formula, symmetry, case, theory, result
Zn(N3)2, P21/c, (001) surface, r2SCAN+rVV10, surface energy γ 0.2 J/m^2
Hf₂Zn, I4/mmm, (110) surface plane, r2SCAN+rVV10, E_vac − EF 4.4 eV
CaAs₂P, P1̄, -, r2SCAN+rVV10, "MFP below which phonons contribute 50% of κ_lat at 300 K (r²SCAN, BTE) 19.2 nm; fractional four-phonon contribution to the inverse lifetime of heat-carrying phonons at 300 K from Boltzmann transport theory at the r2SCAN level 7.5 %"
CuGeAsS, R3m, -, Boltzmann equation in the hybrid HSE06, "fractional contribution of the wave-like channel to κph at T = 300 K (BTE, HSE06 force constants) 0.75 %; HSE06 Boltzmann-transport lattice thermal conductivity anisotropy (highest/lowest direction) at 300 K 1.39; min. principal κL (300 K, BTE, HSE06) 9.37 W/mK; mean relative phonon linewidth at 300 K (HSE06) 1.4 %; average lattice thermal conductivity at 300 K from the Boltzmann transport equation (HSE06) 11.78 W/mK"
RuMo₂Se₄, P1̄, -, DFT (r2SCAN), net spin moment 0.0 μB/atom
chalcopyrite BeGeAs₂, -, -, "HSE06 with spin-orbit coupling where it matters, at 300 K", "m*_DOS,h (HSE06) 0.41 m_0"
aluminum monosulfide, R3̄m, -, "a calculation of effective masses (r2SCAN on HSE06+D3's structure, without spin-orbit coupling)", splitting between the top two valence bands at the VBM 1.87 eV
Ca₃Bi₂Te₆, R3̄m, -, "r2SCAN with the gap of HSE06, with independent particles", maximum principal long-wavelength index of refraction 3.32; WDD single-effective-oscillator energy Eo 3.3 eV
Cu(NH₃)Cl, I2₁3, (110) surface plane, DFT (r2SCAN), surface energy γ 0.1 J/m^2
YMg₁₂, I4/mmm, -, DFT (r2SCAN), "principal plasma energy ratio ħω_p,mid/ħω_p,max 0.74; solar absorptance of a flat surface 21 %; visible light transmittance of a film 10 nm thick 18 %; plasmonic figure of merit −ε′/ε″ at 633 nm 1.23; 633 nm reflectivity 80 %; polarization contrast in reflectance at 633 nm 2 points"
Sc₂NiAs, Amm2, -, r2SCAN+rVV10, density 5.30 g/cm3; decomposition energy (negative if stable) 33 meV/atom; E_coh per atom 5.10 eV atom⁻¹; DOS at EF 0.44 per eV per atom
Cd3BeS4, P-43m, carriers: holes, "PBEsol, with HSE06's band energies", "μh (best axis, full matrix elements) 12 cm² V⁻¹ s⁻¹; hole mobility weighted by the density-of-states effective mass to the power 3/2 100 cm² V⁻¹ s⁻¹; hole transport relaxation time τh 11 fs; magnitude of the Seebeck coefficient at a hole concentration of 10¹⁸ cm⁻³ in that model 660 μV K⁻¹; acoustic-phonon contribution to the hole resistivity, to the nearest 5% 10 %; HSE06 valence-band density-of-states mass 4.17 m_0"